Computed values

rev-vdW-DF2 gives the fragmentation of cyclo[CH(SiCl3)CHCHCHCH] into Cp and SiCl3 (all species adsorbed) on the (210) plane of HfSi (Si termination, axes ordered b < c < a) (remark: this method missed its lab check) an activation barrier from the adsorbed reactant of 0.42 eV and an energy of the transition state relative to the gas-phase reactant of -0.74 eV. r²SCAN predicts that Zr_i in amorphous MoN (initial guess: largest voids, structure relaxed, mean across sites) (remark: a learned potential made the glass) has a Bader charge of Zr (at rest) of 2.11 e, a Bader volume of Zr (at rest) of 11.2 Å³, a magnetic moment of Zr (at rest) of 0 μB and a distance from Zr to its nearest atom (at rest) of 2.12 Å. r2SCAN with half a core hole gives an O atom (neighbours Ga at 1.88 Å (which has 4 O), Ga at 1.90 Å (4 O), Ga at 1.93 Å (4 O); 3.81 Å from the defect) at an O vacancy (charge +2; the missing O was bonded to 3 Ga; nearest metals Ga at 1.7 Å, Ga at 2.1 Å, Ga at 2.2 Å, Ga at 2.5 Å and Ga at 3.3 Å) in amorphous oxide of In and Ga in the atomic ratio 1:5 (1 eV broadening, energies calibrated against the measured ZnO peak) (remark: not checked against measurements; a learned potential made the glass) a peak cross-section of the O K-edge absorption (1st of 3 peaks) of 1.16 Mb, a peak cross-section of the O K-edge absorption (2nd of 3 peaks) of 1.29 Mb and a peak cross-section of the O K-edge absorption (3rd of 3 peaks) of 0.84 Mb. transition-state theory on r2SCAN+rVV10 with RPBE's prefactor gives a single Pt adatom at an A step (with a square microfacet) of Ni(111) (remark: this method missed its lab check on barriers; the prefactor is assumed, and may be tenfold off; only a scale, as the barrier is under 3 kT) a rate per path of descending the step by exchange (100 °C) of 8.3e+10 s⁻¹, a rate per path of descending the step by exchange (250 °C) of 1.9e+11 s⁻¹ and a rate per path of descending the step by exchange (400 °C) of 3e+11 s⁻¹. r²SCAN gives an O atom (of a hydroxyl; neighbours Ga at 1.86 Å (which has 5 O), Zn at 1.94 Å (4 O); H at 0.983 Å; 0.98 Å from the defect) at interstitial H (charge -1; as a hydroxyl; nearest metals Zn at 2.4 Å, Ga at 2.5 Å, Ga at 2.6 Å, Zn at 2.7 Å and Ga at 3.0 Å) in amorphous Ga-Zn oxide (Ga:Zn = 1:1) (remark: not checked against measurements; a learned potential made the glass; metals trap two of the electrons; includes a lasting rearrangement of the glass; without the cell's charged background, about 0.2 eV higher per unit of positive charge; with the core hole its sign may differ) an initial-state O 1s binding-energy shift (relative to its element's mean in the defect-free film) of 0.21 eV and an initial-state O 1s binding-energy shift (relative to the same atom without the defect) of 0.37 eV. RPBE predicts that a near-interfacial Si DB (back bonds to 2 O and 1 Si) in the SiO2/Si0.75Ge0.25(110) structure with Si0.75Ge0.25 constrained in-plane to the Si lattice (1.4 Å into the amorphous SiO2 from interface 1, total charge 0, reaction: Si-F + H2O → Si-OH + HF) (remark: one path at one site in one model; an end point may not be fully relaxed; more than one step, with one saddle converged; not checked against measurements) has an energy of the transition state relative to the neutral passivated site alone and H2O in the gas of 1.72 eV. r2SCAN on HSE06 geometries predicts that N incorporated on the O sublattice complexed with Y incorporated on the Zr sublattice in baddeleyite (zirconium dioxide) (charge +1, spin 1/2, on the O site with 3 Zr at a mean 2.09 Å, about C1 symmetry, nucleus: Zr with 6 O at 2.07 to 2.28 Å and 1 N at 2.28 Å, 2.28 Å from the atom with the most spin) has a quadrupole coupling eQVzz/h of ⁹¹Zr of 28.5 MHz and a net spin on the atom (in its Voronoi cell) of -0.007 electrons. r²SCAN gives a Zn atom (bonded to 4 O at 1.87 to 2.19 Å) in amorphous oxide of In and Zn in the atomic ratio 1:1 (defect-free, melt-quenched sample 6) (remark: such values missed their lab check; a learned potential made the glass) a quadrupole coupling C_Q of ⁶⁷Zn of 27.7 MHz and a field-gradient asymmetry η of 0.84. HSE06 predicts that Tc on Ti's site in tetragonal SrTiO3 (I4/mcm) (charge +2, spin 1/2, about C1 symmetry, nucleus: O with 1 Tc at 1.87 Å, 1 Ti at 2.13 Å and 2 Sr at 2.73 to 2.75 Å, 1.87 Å from the atom with the most spin) (remark: some of the distortion may be the host's own) has a principal ¹⁷O hyperfine value (smallest in size) of 9.70 MHz, a principal ¹⁷O hyperfine value (middle in size) of 11.0 MHz, a principal ¹⁷O hyperfine value (largest in size) of -40.4 MHz and a core-polarization part of the isotropic ¹⁷O hyperfine coupling of 12.9 MHz. transition-state theory with Eckart tunneling on PBE0-D3(BJ)//ωB97X-D3(BJ) predicts that the protonolysis reaction RuCl2(CO)3(g) + HCOOH(g) → Ru(HCOO)Cl(CO)3(g) + HCl(g) (remark: the same calculation in ωB97M-V missed its lab check on rates; overstated, as the saddle lies below the reactants) has a log10 of the rate constant in cm³ molecule⁻¹ s⁻¹ (100 °C, high-pressure limit) of -11.6, a log10 of the rate constant in cm³ molecule⁻¹ s⁻¹ (200 °C, high-pressure limit) of -12.4, a log10 of the rate constant in cm³ molecule⁻¹ s⁻¹ (300 °C, high-pressure limit) of -12.8 and a log10 of the rate constant in cm³ molecule⁻¹ s⁻¹ (400 °C, high-pressure limit) of -13.1. harmonic transition-state theory on r2SCAN+rVV10//rev-vdW-DF2 gives HI* decomposition into H* + I* on aluminum/iridium-terminated IrAl(110) with 4.9 I per nm² already adsorbed (1.02 nm² of surface per periodic cell) (remark: the same calculation in rev-vdW-DF2 missed its lab check on clean surfaces' barriers) a log10 of the forward rate constant in s⁻¹ (200 °C) of 11.4, a log10 of the forward rate constant in s⁻¹ (300 °C) of 11.7, a log10 of the forward rate constant in s⁻¹ (400 °C) of 11.9 and a log10 of the backward rate constant in s⁻¹ (300 °C, per site at unit coverages) of 3.3. RPBE on r2SCAN geometries predicts that Be diffusion via vacancies in hexagonal NbN (niobium mononitride) (P-6m2) (occupying the N lattice site, associated with a missing N atom) (remark: not checked against measurements) has a solute-vacancy binding energy (positive if they attract) of 0.42 eV.